Calculated properties

With HSE06 on r2SCAN+rVV10 geometries, we obtain for layered hexagonal (held flat) GaN with Ca on 8.33% of the cation sites and Zr on 8.33% of the cation sites (clamped to the wurtzite phase's (0001) plane at +2% biaxial strain, one quasi-random Ga40Ca4Zr4N48 cell) (remark: not checked against measurements) an E_VBM − E_VBM(wurtzite film), aligned at the anions of 0.47 eV and a CBM relative to the wurtzite film's CBM (anion-aligned) of 0.24 eV.
Calculations on layered hexagonal AlN alloyed with Mg and Zr (16.7% and 16.7% of the cation sublattice, respectively), flat layers imposed (film constrained in plane to the (0001) net of the wurtzite phase, equibiaxial strain -2%, alloy modeled by one Al₃₂Mg₈Zr₈N₄₈ SQS) with HSE06 on r2SCAN+rVV10 geometries (remark: not checked against measurements) yield an E_VBM − E_VBM(wurtzite film), aligned at the anions of 0.86 eV and a CBM relative to the wurtzite film's CBM (anion-aligned) of -0.58 eV.